Computed values

r2SCAN meta-GGA gives rhombohedral LaScO₃ (space group R-3c) a density ρ of 5.793 g/cm³, a mean nearest-neighbour (NN) spacing of 2.145 Å, a lattice constant a of 5.765 Å, a lattice constant c of 13.86 Å and a mean bond length between the La site and its 3 nearest neighbours of 2.365 Å. Measurements on LaScO3 (perovskite, Pnma) find a density of 5.786 g/cm³ (from unit-cell volume).